F6MnSn (R-3) | r²SCAN+U | largest atomic moment 4.28 μB | magnetisation 0.00 T | lead of parallel spins over the best other order -3 meV per magnetic atom
AgMn3 (Pm-3m) | DFT (r2SCAN) | largest atomic moment 4.03 μB | magnetisation 0.00 T | size of the spin polarisation at Fermi level 0.00 % | lead of parallel spins over the best other order -110 meV per magnetic atom
LiNiVO4 (Imma) | r²SCAN+U | largest atomic moment 1.68 μB | magnetisation 0.00 T | lead of parallel spins over the best other order -3 meV per magnetic atom
CaMnO6Si2 (C2/c) | r²SCAN+U | largest atomic moment 4.22 μB | magnetisation 0.00 T | lead of parallel spins over the best other order -9 meV per magnetic atom
SrMgMn(PO4)2 (P-1) | r²SCAN+U | largest atomic moment 4.14 μB | magnetisation 0.00 T | lead of parallel spins over the best other order -6 meV per magnetic atom
GeMnNi6 (P4/mmm) | DFT (r2SCAN) | largest atomic moment 3.55 μB | magnetisation 0.85 T | size of the spin polarisation at Fermi level 31 % | lead of parallel spins over the best other order 35 meV per magnetic atom
Bi3MgO6 (R-3) | DFT (r2SCAN) | largest atomic moment 0.14 μB | magnetisation 0.08 T | size of the spin polarisation at Fermi level 91 % | lead of parallel spins over the best other order 6 meV per magnetic atom
Ir3NiNp2 (R-3m) | DFT (r2SCAN) | largest atomic moment 3.55 μB | magnetisation 0.82 T | size of the spin polarisation at Fermi level 33 % | lead of parallel spins over the best other order 27 meV per magnetic atom
Co5CuS8 (F-43m) | revTPSS (remark: the magnetic order is undecided) | largest atomic moment 1.47 μB | magnetisation 0.11 T | size of the spin polarisation at Fermi level 85 % | lead of parallel spins over the best other order 7 meV per magnetic atom
CPt2Y6 (C2/m) | hybrid DFT (HSE06) (remark: the magnetic order is undecided) | largest atomic moment 0.07 μB | magnetisation 0.06 T
Th6Mn23-type Fe23Y6 | DFT (r2SCAN) | largest atomic moment 2.87 μB | magnetisation 1.43 T | size of the spin polarisation at Fermi level 8 % | lead of parallel spins over the best other order 259 meV per magnetic atom; vs experimental value: saturation moment per atom = 1.3 μB
O6RuSbTi (P312) | DFT (r2SCAN) | largest atomic moment 0.62 μB | magnetisation 0.00 T | lead of parallel spins over the best other order -8 meV per magnetic atom